DFT results

Formula; Space group; Method; Result
SrY₃HfN₅; C2/c; DFT (r2SCAN); V/N 14.6 Å³/atom
Y₂BeSi₂; Amm2; DFT (r2SCAN); energy by which FM order is favored over the best competing order 13 meV per magnetic atom
NaWSi₂; P2₁/m; DFT (r2SCAN); E_form -0.18 eV atom⁻¹
BaSO₄ (barium sulphate); I4̄; DFT (r2SCAN); net spin moment 0.00 μB/atom